Computed values

1. C₁₂H₂₈O₄P₂S₄ (P-1): r2SCAN+rVV10 formation energy relative to the convex hull 67 meV/atom, E_coh 4.15 eV/atom, density 1.41 g/cc
2. Zn2NiF6 (C2/m): r2SCAN+U per-atom electron population of the occupied Zn(3d) states 9.9, Zn 3d-band center vs. VBM (occupied states) -2.98 eV, per-atom electron population of the occupied Ni(3d) states 8.1, Ni 3d-band center vs. VBM (occupied states) -2.11 eV, per-atom electron population of the occupied F(2p) states 5.8, F 2p-band center vs. VBM (occupied states) -2.87 eV
3. ordered Hf₀.₅Ti₀.₅S₃ (Pm): r2SCAN+rVV10 hole effective mass mh* at 2° from [100] 0.45 m_0, mh* (∥ b) 0.83 m_0, valence-band hole effective mass at an angle of 2° to the reciprocal axis c* 14 m_0
4. SrZn₃Ti₄O₁₂ (Im-3): r2SCAN r2SCAN band gap without spin-orbit coupling 2.35 eV
5. KZnInSe₃ (P2₁/m): r2SCAN+rVV10 magnitude of CQ(Zn) 3.68 MHz, frequency of the uppermost Zn NQR line 1.01 MHz, zz component of the In electric-field-gradient tensor in its principal axis system 5.76 ×10²¹ V/m², EFG asymmetry (In) 0.20, magnitude of CQ(In) 108 MHz, frequency of the uppermost In NQR line 17.9 MHz
6. RbGaAs₂O₇ (P-1): HSE06 calculated direct band gap 5.07 eV, calculated Eg^SOC 5.00 eV
7. LuRu₃O₉ (P2₁/m): r2SCAN elastic modulus c44 63.3 GPa, elastic modulus c55 148 GPa, elastic modulus c66 78.5 GPa, elastic modulus c15 -1.5 GPa, elastic modulus c25 1.4 GPa, elastic modulus c35 13.8 GPa
8. BaZnTeO5 (C2/c): r2SCAN cell volume per atom 14.4 Å³ per atom
9. Sc3Ni4Ge4 (Immm): r2SCAN elastic modulus c11 246 GPa, elastic modulus c12 87.8 GPa, elastic modulus c13 80.3 GPa, elastic modulus c22 264 GPa, elastic modulus c23 68.4 GPa, elastic modulus c33 274 GPa
10. FeCmO₃ (Pnma): r2SCAN+U cell volume per atom 11.8 Å³ per atom
11. Eu₂Mo₂O₇ (R-3m): r2SCAN+U fractional change in magnetic moment per fractional change in volume 0.09, bulk modulus B 181 GPa
12. Y₂Ag₃AuAl₄ (P-4m2): r2SCAN color coordinate L* 72, CIELAB a* 10, b* 0.00, C*ab 10